Within PBEsol, a lead dopant on a lithium site (PbLi) (next to 4 Li and 4 Si) in cubic Li$_{2}$MgSi (space group F$\bar{4}$3m) (1 in 32) (remark: doubtful) is found to have a net spin magnetisation per cell of 0.162 Bohr magnetons and a largest atomic spin magnetic moment of 0.012 Bohr magnetons.

Se substituting for Br (5-fold site) in K2NiBr5 (space group P4/mmm) (1 in 20) was studied in HISS (remark: doubtful: the cells may differ in a second way, such as a distortion that only some of them made, so their differences needn't come from the stated change), where its net spin magnetisation per cell equals 3 Bohr magnetons and its largest atomic spin magnetic moment equals 1.665 Bohr magnetons.

A gold dopant on a silicon site (AuSi) in wadsleyite-type Zn$_{2}$SiO$_{4}$ (1 in 4) was studied in r²SCAN, where its net spin magnetisation per cell equals 1 Bohr magnetons and its largest atomic spin magnetic moment equals 0.282 Bohr magnetons.

Within r²SCAN+D3(BJ), an iridium dopant on a tin site (IrSn) in K2NiF4-type Ba$_{2}$SnO$_{4}$ (1 in 5) is found to have a net spin magnetisation per cell of 1 Bohr magnetons and a largest atomic spin magnetic moment of 0.513 Bohr magnetons.

A neutral vacant phosphorus site (VP) (site 2 of 2) in monoclinic KP$_{2}$BiS$_{6}$ (space group P2$_{1}$) (40-atom cell) was studied in r²SCAN, where its net spin magnetisation per cell equals 1 Bohr magnetons and its largest atomic spin magnetic moment equals 0.454 Bohr magnetons.

A neutral vacant nitrogen site (VN) (site 2 of 3) in trigonal In$_{2}$Al$_{4}$N$_{3}$P$_{3}$ (space group P3m1) (48-atom cell) was studied in r²SCANh (remark: doubtful), where its net spin magnetisation per cell equals 1 Bohr magnetons.

A neutral vacant vanadium site (Va$_\text{V}$) (next to 5 Al, 4 Co and 5 V) in tetragonal V$_{2}$CoAl (space group I4/mmm) (32-atom cell) was studied in PBEsol (remark: doubtful), where its net spin magnetisation per cell equals 2.662 Bohr magnetons.

Within r²SCAN, a neutral magnesium antisite on the manganese site (MgMn) (site 1 of 2) in triclinic MgMn$_{2}$P$_{2}$O$_{8}$F$_{2}$ (space group P1) (30-atom cell) is found to have a net spin magnetisation per cell of 11 Bohr magnetons and a largest atomic spin magnetic moment of 3.339 Bohr magnetons.

A tungsten dopant on a magnesium site (WMg) (3-fold site) in hexagonal Mg$_{3}$BN$_{3}$ (space group P6$_{3}$/mmc) (1 in 24) was studied in r²SCAN+rVV10 (remark: doubtful: the moment doesn't fit the electron count, so bands are partly filled on this k-mesh), where its net spin magnetisation per cell equals 1 Bohr magnetons and its largest atomic spin magnetic moment equals 0.544 Bohr magnetons.

Within PBEsol+U+D3(BJ), a plutonium dopant on a uranium site (PuU) in cubic K$_{4}$BaU$_{3}$O$_{12}$ (space group Im$\bar{3}$m) (1 in 6) is found to have a net spin magnetisation per cell of 2 Bohr magnetons and a largest atomic spin magnetic moment of 1.942 Bohr magnetons.

Within r²SCAN, a lutetium dopant on a magnesium site (LuMg) in wurtzite-stannite MgCu$_{2}$SiS$_{4}$ (1 in 4) is found to have a net spin magnetisation per cell of 0.996 Bohr magnetons and a largest atomic spin magnetic moment of 0.254 Bohr magnetons.

A zinc dopant on a tantalum site (ZnTa) in rhombohedral Ba$_{2}$BiTaO$_{6}$ (1 in 4) was studied in PBEsol (remark: doubtful), where its net spin magnetisation per cell equals 0.320 Bohr magnetons and its largest atomic spin magnetic moment equals 0.028 Bohr magnetons.

A silicon dopant on an arsenic site (SiAs) in tetragonal YFe$_{4}$As$_{2}$ (space group P4$_{2}$/mnm) (1 in 8) was studied in PBEsol (remark: doubtful), where its net spin magnetisation per cell equals 10.63 Bohr magnetons.

Within r²SCAN, a lead dopant on an aluminum site (PbAl) (next to 6 Al, 4 Co and 4 Cu) in tetragonal CoNi$_{2}$Cu$_{2}$Al$_{5}$ (space group P4mm) (1 in 20) (remark: doubtful) is found to have a net spin magnetisation per cell of 3.299 Bohr magnetons.

Within LDA, a magnesium dopant on a lithium site (MgLi) in monoclinic LiN$_{3}$ (space group C2/m) (1 in 12) (remark: doubtful) is found to have a net spin magnetisation per cell of 0.005 Bohr magnetons and a largest atomic spin magnetic moment of 0.000 Bohr magnetons.

A phosphorus dopant on a selenium site (PSe) (site 7 of 8) in monoclinic ordered Mg$_{0.375}$Cd$_{0.25}$Zn$_{0.375}$Se (space group Pm) (1 in 16) was studied in r²SCAN (remark: doubtful: the moment doesn't fit the electron count, so bands are partly filled on this k-mesh), where its net spin magnetisation per cell equals 0.779 Bohr magnetons and its largest atomic spin magnetic moment equals 0.351 Bohr magnetons.

Lu substituting for Ba in Ba3W2O9 (space group R-3c) (1 in 6) was studied in PBEsol, where its net spin magnetisation per cell equals 1 Bohr magnetons and its largest atomic spin magnetic moment equals 0.128 Bohr magnetons.

Within RS-DDH, a neutral Li interstitial in Cs3H2F (space group P-3m1) (24-atom cell) (remark: doubtful) is found to have a net spin magnetisation per cell of 0.000 Bohr magnetons and a largest atomic spin magnetic moment of 0.000 Bohr magnetons.

A substitutional O impurity at the F site (O_F) (10-fold site) in beta1-K2ThF6 (16.7% O) was studied in LDA, where its net spin magnetisation per cell equals 1 Bohr magnetons and its largest atomic spin magnetic moment equals 0.687 Bohr magnetons.

Within r²SCAN, a sulfur dopant on a silicon site (SSi) (11-fold site) in triclinic Fe$_{3}$Al$_{2}$Si$_{3}$ (space group P$\bar{1}$) (1 in 12) is found to have a net spin magnetisation per cell of 2 Bohr magnetons and a largest atomic spin magnetic moment of 0.801 Bohr magnetons.

An antimony dopant on a sulfur site (SbS) in orthorhombic ordered RbCuS$_{0.5}$Te$_{0.5}$ (space group Amm2) (1 in 6) was studied in r²SCAN+D3(BJ)-ATM, where its net spin magnetisation per cell equals 1 Bohr magnetons and its largest atomic spin magnetic moment equals 0.227 Bohr magnetons.

Te substituting for I in a sheet of LaPtI (1 in 8) was studied in r²SCAN, where its net spin magnetisation per cell equals 0.985 Bohr magnetons and its largest atomic spin magnetic moment equals 0.080 Bohr magnetons.

A cadmium dopant on an indium site (CdIn) in hexagonal InGaS$_{3}$ (space group P6$_{1}$) (1 in 6) was studied in r²SCAN+rVV10, where its net spin magnetisation per cell equals 1 Bohr magnetons and its largest atomic spin magnetic moment equals 0.227 Bohr magnetons.

Nb substituting for Si in orthorhombic Ba2SiO4 (space group Pnma) (1 in 4) was studied in N12, where its net spin magnetisation per cell equals 1 Bohr magnetons and its largest atomic spin magnetic moment equals 0.363 Bohr magnetons.